DFT results

With HSE, we obtain for rhombohedral IrRbSe2 (R-3m, rhombohedral) an energy of formation of -0.8 eV/atom.

With r²SCAN, we obtain for tetragonal Cu2FeZn4 (I4/mmm, tetragonal) an energy of formation of 0.1 eV/atom.

With r²SCAN, we obtain for K2HSCl (P21/m) an energy of formation of -1.4 eV/atom.

With optB88-vdW, we obtain for orthorhombic BaCuLaSe3 (Cmcm, orthorhombic) (remark: doubtful: it includes the strain energy of another functional's geometry) an energy of formation of -1.7 eV/atom.